| Crystal | Space group | Method | Enthalpy of formation [eV/atom] | experiment |
|---|---|---|---|---|
| K2MoS2 | R-3 | r²SCAN | -0.85 | - |
| RhTe2 (rhodium ditelluride) | Pnnm | r2SCAN+rVV10 | -0.43 | - |
| Ca2NiIrN2 | I4/mmm | r2SCAN+rVV10 | -0.78 | - |
| Li2AlCl5 | P21 | r2SCAN+rVV10 | -1.97 | - |
| ScZrP | Pnma | r²SCAN | -1.16 | - |
| Na2Zr(BO3)2 | R-3 | r²SCAN | -2.80 | - |
| Rb2Bi2Al2O7 | P-3m1 | r²SCAN | -2.21 | - |
| SrZnSbAs | P4/nmm | r²SCAN | -0.78 | - |
| Na2Pd4TlIn | P4/mmm | r²SCAN | -0.33 | - |
| La2ZnNiO6 | R-3 | r²SCAN | -2.55 | - |
| CaMgAsH | P3m1 | r²SCAN | -0.86 | - |
| Cu3Ga5 | I4/mcm | r²SCAN | 0.09 | - |
| BaTaO2N | Pmc21 | r2SCAN+rVV10 | -2.73 | - |
| Cs2BrClF2 | I4mm | r²SCAN | -2.00 | - |
| YbRh6Si4 | P-6m2 | r²SCAN | -1.00 | - |
| CaHI (calcium hydride iodide) | P4/nmm | rev-vdW-DF2 | -1.19 | - |
| SrGa2AsH2 | P1 | r²SCAN | -0.50 | - |
| Ra7BaPt | I4mm | r²SCAN | -0.24 | - |
| spinel magnesium gallate | - | HSE06 | -2.23 | - |
| LuTaN2 | P63/mmc | r²SCAN | -1.73 | - |
| ZrTcGa | Imma | r²SCAN | -0.53 | - |
| BaPb2S3 | C2/m | r2SCAN+rVV10 | -1.25 | - |
| Na3TaO4 (sodium orthotantalate) | I-43m | r²SCAN | -2.52 | - |
| proton-ordered ice Ic (water) | - | r2SCAN+rVV10 | -1.06 | H2O (ice, P63/mmc): formation enthalpy = -292.72 kJ/mol (298 K) |
| RbZr3C2O2 | P63/mmc | PBEsol | -1.74 | - |
| Pd2PbBi | P-6m2 | r²SCAN | -0.29 | - |
| BaMgNH | R3m | r²SCAN | -0.60 | - |
| perovskite praseodymium scandate | - | r²SCAN | -3.77 | - |
| langbeinite-type K2Mg2Be3F12 | - | r²SCAN | -3.56 | - |
| Li2SnAs2 | I-42d | r²SCAN | -0.50 | - |
| Y2NiSb4 | P-4m2 | r2SCAN+rVV10 | -0.86 | - |
| LiGaO2 (lithium gallium oxide) | I-42d | r²SCAN | -2.20 | - |